We ran r²SCAN molecular dynamics on the recoil ejection of F from the surface of initially clean Al(111) with 29.0 F atoms added per nm² (one trajectory with 10.41 eV imparted along the outward normal to the topmost atom, F, held to the surface by 2 F-Al bonds, 0.83 nm² surface cell at 0 K) (remark: the fragment may still share charge with the slab where its flight was stopped) and found that its rise of the F (at 5.35 fs) is 0.54 Å, its rise of the F (at 11.3 fs) is 1.07 Å, its rise of the F (at 16.98 fs) is 1.51 Å, its rise of the F (at 24.87 fs) is 2.04 Å, its rise of the F (at 34.03 fs) is 2.57 Å and its rise of the F (at 42.61 fs) is 3.01 Å.